According to HSE06, CsAu₃S₂ (space group P3̄m1, no. 164) has a theoretical VBM–CBM gap of 2.6 eV.
According to r²SCAN+U, RbKMnO₄ (space group Pnma, no. 62) has a volume per atom of 17 Å³ per atom.